DFT results

V2NiS4 (space group C2/m), (001) surface, 5.2 Å thick layer / DFT-PBEsol / surface energy 1.61 J/m2